DFT results

At the SevenNet-l3i5 (machine-learned potential) level, monoclinic In₃GaPSb₃ (Pm) shows a bulk elastic modulus of 41 GPa.
At the MACE-MPA-0 (machine-learned potential) level, trigonal BaSrCd₂O₂S₂ (P3m1) shows a bulk elastic modulus of 49 GPa.
At the PET-MAD-S 1.6 (machine-learned potential) level, Zr2N2O (I4/mmm) shows a bulk elastic modulus of 142 GPa.
According to PET-OMat-S (machine-learned potential), orthorhombic TiNb₂WP₄ (Pmm2) has a bulk elastic modulus of 176 GPa.